First-principles data

crystal	space group	case	method	result
ordered HgS₀.₇₅Te₀.₂₅	R3m, rhombohedral	-	DFT (PBEsol)	bulk modulus K 53 GPa
InNb₃	P4/mmm, tetragonal	-	hybrid DFT (HSE06)	DOS within ~0.4 eV of E_F 0.468 states/eV per atom
PtS2Cl2	C2/m	+2.4% uniaxial strain along [010]	vdW-DF-cx	total energy per atom referenced to zero strain 3.643 meV atom⁻¹; uniaxial tensile stress (negative in compression) 2.372 GPa
GaNi₂Pd	P4/mmm, tetragonal	-	WC	DOS within ~0.2 eV of E_F 0.934 states/eV per atom; avg. Fermi velocity v_F 2.515 10⁵ m/s; spin polarisation of the electronic states near the Fermi level -39.91 %; largest local spin magnetic moment μ_spin 0.330 μ_B